With r2SCAN, we obtain for Ni2Si (Pnma) (Co2Si-type structure, axes b < a < c, in shear on (010) along [001], other stresses relaxed) a strain normal to the shear plane at 1.4% shear strain of 0.0 %, a strain normal to the shear plane at 3.5% shear strain of 0.1 %, a strain normal to the shear plane at 7% shear strain of 0.5 %, a strain normal to the shear plane at 10.5% shear strain of 1.2 %, a strain normal to the shear plane at 14% shear strain of 2.1 % and a strain normal to the shear plane at 17.5% shear strain of 3.2 %.

With r2SCAN, we obtain for niobium nitride (NbN) (#225) (sheared along [1-10] on the (110) plane with hydrostatic pressure held at 8 GPa, remaining stresses relaxed, stress and strain referenced to the hydrostatically compressed crystal) (remark: in r2SCAN the structure is unstable, or nearly so, even before it's strained) a strain normal to the shear plane at 19.2% shear strain of 9.8 % and a strain normal to the shear plane at 21% shear strain of 15.2 %.

With r2SCAN, we obtain for titanium diboride (TiB2) (#191) (AlB2 structure, sheared on the (0001) plane in the [1-100] direction, all other stresses zero) a strain normal to the shear plane at 1.4% shear strain of 0.0 %, a strain normal to the shear plane at 3.5% shear strain of 0.1 %, a strain normal to the shear plane at 7% shear strain of 0.6 %, a strain normal to the shear plane at 10.5% shear strain of 1.3 %, a strain normal to the shear plane at 14% shear strain of 2.4 % and a strain normal to the shear plane at 17.5% shear strain of 3.6 %.

With r2SCAN, we obtain for ruthenium (Ru) (#194) ((11-20) biaxial tension, equal in-plane strains, zero out-of-plane normal stress) a through-thickness strain at 0.8% equibiaxial strain of -0.5 %, a through-thickness strain at 2% equibiaxial strain of -1.1 %, a through-thickness strain at 4% equibiaxial strain of -2.1 % and a through-thickness strain at 6% equibiaxial strain of -3.0 %.

With r2SCAN, we obtain for an ordered alloy with nitrogen at a site fraction x = 1/16 on the silicon sublattice of silicon (Si) (#227) (electrically neutral R3m cell of Si15N, shear loading along [11-2] on (111), fully relaxed apart from the imposed shear) (remark: the cell distorts with no load, and only one orientation of that was followed) a strain normal to the shear plane at 1.4% shear strain of 0.0 %, a strain normal to the shear plane at 3.5% shear strain of 0.0 %, a strain normal to the shear plane at 7% shear strain of 0.1 %, a strain normal to the shear plane at 10.5% shear strain of 0.1 %, a strain normal to the shear plane at 12.2% shear strain of 0.1 % and a strain normal to the shear plane at 14% shear strain of 0.1 %.

With r2SCAN, we obtain for indium arsenide (InAs) (#216) ((111) biaxial tension, equal in-plane strains, zero out-of-plane normal stress) a through-thickness strain at 12% equibiaxial strain of -5.8 %, a through-thickness strain at 14% equibiaxial strain of -6.5 %, a through-thickness strain at 16% equibiaxial strain of -7.3 %, a through-thickness strain at 18% equibiaxial strain of -8.1 %, a through-thickness strain at 20% equibiaxial strain of -8.6 % and a through-thickness strain at 22% equibiaxial strain of -9.2 %.

With r²SCAN+rVV10, we obtain for carbon (C) (#194) (layered graphitic form, fully relaxed shear deformation on the (10-10)[-12-10] slip system) (remark: past the first instability in r2SCAN+rVV10) a strain normal to the shear plane at 21% shear strain of 2.3 %, a strain normal to the shear plane at 24.5% shear strain of 3.2 %, a strain normal to the shear plane at 25.4% shear strain of 3.4 %, a strain normal to the shear plane at 26.2% shear strain of 3.6 %, a strain normal to the shear plane at 28% shear strain of 4.1 % and a strain normal to the shear plane at 31.5% shear strain of 5.5 %.

With PBEsol, we obtain for Co (P63/mmc) (in shear on (0001) along [1-100], other stresses relaxed) a strain normal to the shear plane at 14% shear strain of 0.6 %.

Calculations on tantalum trialuminide (TaAl3) (#139) (D0₂₂ lattice at a fixed pressure of 8 GPa, sheared on the (001) plane along [010], other stress components relaxed, stress and strain referenced to the compressed state) with r2SCAN yield a strain normal to the shear plane at 1.4% shear strain of 0.0 %, a strain normal to the shear plane at 3.5% shear strain of 0.1 %, a strain normal to the shear plane at 7% shear strain of 0.4 %, a strain normal to the shear plane at 10.5% shear strain of 1.0 %, a strain normal to the shear plane at 14% shear strain of 1.7 % and a strain normal to the shear plane at 17.5% shear strain of 2.6 %.

With r2SCAN, we obtain for IrAl3 (#194) (Na3As structure, sheared on the (01-10) plane in the [2-1-10] direction, all other stresses zero) a strain normal to the shear plane at 21% shear strain of -0.6 % and a strain normal to the shear plane at 21.9% shear strain of -0.6 %.